According to RPBE on rescaled r²SCAN geometries, a freestanding 0.69 nm thick membrane with (112) surface orientation, made of titanium trialuminide (space group I4/mmm) (D022 structure, 3 atomic layers) (remark: this method missed its lab check on elements' work functions) has a work function of 4.00 eV.